According to optB88-vdW//rev-vdW-DF2, the reaction Mo(PF3)6(g) + 18 CH3CH2OH(g) → Mo(s) + 18 CH3CHO(g) + 6 PH3(g) + 18 HF(g) (remark: this method missed its lab check, putting depositions too far uphill) has a ΔG_rxn (400 °C, each gas at 1 bar) of -0.43 eV.
At the r²SCAN+rVV10//rev-vdW-DF2 level, the reaction 1/2 [RhCl(PF3)2]2(g) + 4/3 Al(CH3)3(g) → RhAl(s) + 1/3 AlCl3(g) + 2 PF3(g) + 4 CH3(g) (remark: this method missed its lab check, putting depositions too far uphill) shows a ΔG_rxn (400 °C, each gas at 1 bar) of -0.04 eV.
According to r²SCAN+rVV10//rev-vdW-DF2, the reaction 1/2 [RhCl(CO)2]2(g) + 1/10 Si2H6(g) → Rh(s) + 1/5 SiCl2(g) + 2 CO(g) + 3/5 HCl(g) (remark: this method missed its lab check, putting depositions too far uphill) has a ΔG_rxn (200 °C, each gas at 1 bar) of 0.22 eV, a ΔG_rxn (300 °C, each gas at 1 bar) of -0.08 eV and a ΔG_rxn (400 °C, each gas at 1 bar) of -0.38 eV.
At the rev-vdW-DF2 level, the reaction Co(Me-amd)2(g) → Co(s) + 2 CH3NCNCH3(g) + C2H4(g) + H2(g) (Me-amd: N,N'-dimethylacetamidinate) (remark: this method missed its lab check, putting depositions too far uphill) shows a ΔG_rxn (200 °C, each gas at 1 bar) of -0.13 eV.